Computed values

* Bi on Ni's site in amorphous Ni55W45, mean over sites: r²SCAN (remark: not checked against measurements; a learned potential made the glass; only 1 site gave a value; sites were chosen for an easy hop of the host's atom) binding energy to a neighbouring Ni vacancy (positive if they attract) -0.17 eV